{"formula": "InAlRuO6", "sg": "P-31c", "xc": "DFT-r2SCAN", "magnetisation [T]": 0.24, "spin polarisation at Fermi level [%]": 100}
{"formula": "SnCeOS2", "sg": "No. 129", "xc": "DFT-r2SCAN", "magnetisation [T]": 0.067, "spin polarisation at Fermi level [%]": 75}
{"formula": "GdKCs2I6", "sg": "No. 225", "xc": "r2SCAN+rVV10", "magnetisation [T]": 0.16}
{"formula": "GaIn2Ba8", "sg": "No. 12", "xc": "DFT-r2SCAN", "magnetisation [T]": 0.025, "spin polarisation at Fermi level [%]": 81}
{"formula": "C26H26Br2CuN6O2S2", "sg": "No. 2", "xc": "r2SCAN+rVV10", "magnetisation [T]": 0.018}
{"formula": "UNBr (uranium nitride bromide)", "sg": "No. 166", "xc": "r2SCAN+rVV10", "magnetisation [T]": 0.36, "spin polarisation at Fermi level [%]": 100}
{"formula": "MoAg6Br12", "sg": "No. 148", "xc": "r2SCAN+rVV10", "magnetisation [T]": 0.001, "spin polarisation at Fermi level [%]": 61}
{"formula": "Ir3Ca2O8", "sg": "No. 166", "xc": "DFT-r2SCAN", "magnetisation [T]": 0.068, "spin polarisation at Fermi level [%]": -71}